Calculated properties

transition-state theory on r2SCAN+rVV10 run on OH-terminated amorphous Ta₂O₅ (4.7 OH nm⁻²), tetrakis(dimethylamido)hafnium adsorbed, 10 Pa gas pressure, 1.27 nm² cell (remark: not checked against measurements; one patch of a glass that a learned potential made; the slab has a lower form) finished: log10 of the equilibrium fractional coverage by the intact molecule, ignoring reactions (250 °C) = 0.0
transition-state theory on ωB97M-V//r2SCAN+rVV10 run on OH-terminated amorphous Al₂O₃ (7.2 OH nm⁻²), pyrrole adsorbed, 10 Pa gas pressure, 1.11 nm² cell (remark: not checked against measurements; includes a surface proton's move; one patch of a glass that a learned potential made; the slab has a lower form) finished: log10 of the equilibrium fractional coverage by the intact molecule, ignoring reactions (250 °C) = -3.6
transition-state theory on optB88-vdW//r2SCAN+rVV10 run on OH-terminated amorphous TiO₂ (4.1 OH nm⁻²), bis(tert-butylimido)bis(dimethylamido)molybdenum adsorbed, 10 Pa gas pressure, 1.46 nm² cell (remark: not checked against measurements; one patch of a glass that a learned potential made) finished: log10 of the equilibrium fractional coverage by the intact molecule, ignoring reactions (250 °C) = -4.6
transition-state theory on rev-vdW-DF2//r2SCAN+rVV10 run on OH-terminated amorphous SiO₂ (4.1 OH nm⁻²), (cyclopentadienyl)tris(dimethylamido)hafnium adsorbed on a full inhibitor layer of bis(dimethylamino)dimethylsilane (bound by SiMe2(NMe2)2 + H* → SiC4H12N* + C2H7N; 2.1 per nm²), less one molecule per cell,, 10 Pa gas pressure, 1.45 nm² cell (remark: not checked against measurements; one patch of a glass that a learned potential made; the reference layer relaxed to a lower form; the slab has a lower form; with estimated vibrations) finished: log10 of the equilibrium fractional coverage by the intact molecule, ignoring reactions (250 °C) = -8.4
transition-state theory on optB88-vdW//r2SCAN+rVV10 run on clean Mo(110) surface, MoO2Cl2 adsorbed on a full inhibitor layer of thiophene (bound by thiophene → C4H4S*; 2.6 per nm²), less one molecule per cell,, 10 Pa gas pressure, 1.54 nm² cell (remark: not checked against measurements; with estimated vibrations) finished: log10 of the equilibrium fractional coverage by the intact molecule, ignoring reactions (400 °C) = 0.0
transition-state theory on optB88-vdW//r2SCAN+rVV10 run on clean Ru(0001) surface, trimethylaluminium adsorbed on a full inhibitor layer of (dimethylamino)trimethylsilane (bound by SiMe3(NMe2) → SiC5H14N* + ½ H2; 1.9 per nm²), 10 Pa gas pressure, 1.57 nm² cell (remark: not checked against measurements; the inhibitors move aside, over an unknown barrier; with estimated vibrations) finished: log10 of the equilibrium fractional coverage by the intact molecule, ignoring reactions (250 °C) = -6.1
transition-state theory on rev-vdW-DF2//r2SCAN+rVV10 run on Cu₂O(100) model of the Cu native oxide, with 5.6 bridging OH sites per nm², (1,3-cyclohexadiene)(p-cymene)ruthenium adsorbed, 10 Pa gas pressure, 1.43 nm² cell (remark: not checked against measurements; crowded by its periodic images) finished: log10 of the equilibrium fractional coverage by the intact molecule, ignoring reactions (250 °C) = -5.4
transition-state theory on optB88-vdW//r2SCAN+rVV10 run on bare Pt(111), MoO2Cl2 adsorbed on a full inhibitor layer of aniline (bound by aniline → aniline*; 1.8 per nm²), 1.67 nm² cell, gas at 10 Pa (remark: not checked against measurements; with estimated vibrations) finished: log10 of the equilibrium fractional coverage by the intact molecule, ignoring reactions (400 °C) = -4.3
transition-state theory on rev-vdW-DF2//r2SCAN+rVV10 run on bare (100) face of TiN, MoF6 adsorbed on a full inhibitor layer of bis(dimethylamino)dimethylsilane (bound by SiMe2(NMe2)2 → SiC4H12N* + C2H6N*; 1.1 per nm²), less one molecule per cell,, 10 Pa gas pressure, 1.78 nm² cell (remark: not checked against measurements; with estimated vibrations) finished: log10 of the equilibrium fractional coverage by the intact molecule, ignoring reactions (400 °C) = 0.0
transition-state theory on HSE06-D3(BJ)//r2SCAN+rVV10 run on amorphous Si₃N₄ with surface densities of 4.3 NH₂ and 4.3 NH per nm², Hf(NO3)4 adsorbed on a full inhibitor layer of acetic acid (bound by AcOH + NH2* → C2H3O2* + NH3; 4.3 per nm²), less one molecule per cell,, 10 Pa gas pressure, 1.16 nm² cell (remark: not checked against measurements; one patch of a glass that a learned potential made; the slab has a lower form; with estimated vibrations) finished: log10 of the equilibrium fractional coverage by the intact molecule, ignoring reactions (250 °C) = -5.5
transition-state theory on r2SCAN+rVV10 run on clean W(110) surface, H2O adsorbed on a full inhibitor layer of hexamethyldisilazane (bound by SiMe3(NHSiMe3) → Si2C6H18N* + ½ H2; 2.0 per nm²), 10 Pa gas pressure, 1.48 nm² cell (remark: this method missed its lab check on layers' densities and losses; includes a rearrangement of the surface; some of the layer's molecules broke further as it was packed) finished: log10 of the equilibrium fractional coverage by the intact molecule, ignoring reactions (250 °C) = -6.3
transition-state theory on r2SCAN+rVV10 run on OH-terminated amorphous HfO₂ (6.7 OH nm⁻²), HfCl4 adsorbed on a full inhibitor layer of butylamine (bound by BuNH2 + OH* → C4H10N* + H2O; 4.2 per nm²), 10 Pa gas pressure, 1.19 nm² cell (remark: not checked against measurements; it binds more strongly between the inhibitors; one patch of a glass that a learned potential made; rates may be too high at low temperature; with estimated vibrations) finished: log10 of the equilibrium fractional coverage by the intact molecule, ignoring reactions (250 °C) = -8.0
transition-state theory on rev-vdW-DF2//r2SCAN+rVV10 run on clean Cu(111) surface, tricarbonyl(trimethylenemethane)ruthenium adsorbed on a full inhibitor layer of 1-hexyne (bound by BuCCH → C6H9* + ½ H2; 6.1 per nm²), less one molecule per cell,, 10 Pa gas pressure, 1.48 nm² cell (remark: not checked against measurements; with estimated vibrations) finished: log10 of the equilibrium fractional coverage by the intact molecule, ignoring reactions (250 °C) = -10.6
transition-state theory on r2SCAN+rVV10 run on hydroxylated (1̄11) surface of monoclinic ZrO₂, with 4.5 bridging OH groups per nm², MoO2Cl2 adsorbed on a full inhibitor layer of bis(dimethylamino)dimethylsilane (bound by SiMe2(NMe2)2 + H* → SiC4H12N* + C2H7N; 2.3 per nm²), less one molecule per cell,, 10 Pa gas pressure, 1.33 nm² cell (remark: not checked against measurements; with estimated vibrations) finished: log10 of the equilibrium fractional coverage by the intact molecule, ignoring reactions (400 °C) = 0.0
transition-state theory on rev-vdW-DF2//r2SCAN+rVV10 run on clean Co(0001) surface, bis(ethylcyclopentadienyl)ruthenium adsorbed on a full inhibitor layer of 3-hexyne (bound by hexyne → C6H9* + ½ H2; 3.4 per nm²), less one molecule per cell,, 10 Pa gas pressure, 1.47 nm² cell (remark: not checked against measurements; with estimated vibrations) finished: log10 of the equilibrium fractional coverage by the intact molecule, ignoring reactions (250 °C) = -8.3
transition-state theory on rev-vdW-DF2//r2SCAN+rVV10 run on OH-passivated 4H-SiC(0001) (one Si–OH bond per topmost Si), (dimethylamino)trimethylsilane adsorbed, 10 Pa gas pressure, 0.98 nm² cell (remark: not checked against measurements; on the hexagonally stacked one of this polytype's two terraces) finished: log10 of the equilibrium fractional coverage by the intact molecule, ignoring reactions (250 °C) = -9.2
transition-state theory on r2SCAN+rVV10 run on amorphous MoO₃ with 4.1 OH/nm² (model of the native oxide on Mo), MoF6 adsorbed, 10 Pa gas pressure, 1.46 nm² cell (remark: not checked against measurements; one patch of a glass that a learned potential made) finished: log10 of the equilibrium fractional coverage by the intact molecule, ignoring reactions (250 °C) = -9.4
transition-state theory on r2SCAN+rVV10 run on wurtzite-type CoO(0001) surface with a bridging OH coverage of 5.7 nm⁻² (model of the native oxide of Co), bis(ethylcyclopentadienyl)ruthenium adsorbed on a full inhibitor layer of acetic acid (bound by AcOH + OH* → C2H3O2* + H2O; 5.7 per nm²), 10 Pa gas pressure, 1.40 nm² cell (remark: not checked against measurements; with estimated vibrations) finished: log10 of the equilibrium fractional coverage by the intact molecule, ignoring reactions (250 °C) = -9.0
transition-state theory on rev-vdW-DF2//r2SCAN+rVV10 run on disordered RuO2 layer on Ru(0001), with 3.8 OH per nm² (a model of ruthenium's native oxide), tricarbonyl(trimethylenemethane)ruthenium adsorbed on a full inhibitor layer of aniline (bound by aniline + OH* → C6H6N* + H2O; 3.8 per nm²), 1.57 nm² cell, gas at 10 Pa (remark: not checked against measurements; its electronic state is in doubt; one patch of a glass that a learned potential made; with estimated vibrations) finished: log10 of the equilibrium fractional coverage by the intact molecule, ignoring reactions (250 °C) = -10.6